crystal & space group & theory & result \\
\hline
Hg₂Be₃S₅ & R3m, No. 160 & r2SCAN meta-GGA & ρ 5.290 g/cm^3; nearest-neighbor distance averaged over all atoms 2.173 Å; unit cell dimension a 3.670 Å; c 47.50 Å; average of the 4 shortest interatomic distances from the Be site 2.181 Å \\
Hf₃ZrO₈ & P1, No. 1 & r2SCAN meta-GGA & ρ 9.003 g/cm^3; nearest-neighbor distance averaged over all atoms 2.077 Å; unit cell dimension a 5.124 Å; lattice constant b 5.193 Å; c 5.304 Å; average bond length from Hf to its 7 closest atoms 2.147 Å \\